rev-vdW-DF2 gives AlH₂(N(CH₃)₂) on IrAl(110), mixed Al/Ir termination (remark: a bond is so stretched that an adsorbate may be little more than its pieces) a nearest surface Ir distance from adsorbate Al of 2.44 Å, a shortest adsorbate-surface Al-Al bond length of 2.79 Å, a nearest surface Ir distance from adsorbate H of 1.65 Å, a d(Al–N) in the adsorbate of 1.77 Å and a d(C–N) in the adsorbate of 1.46 Å.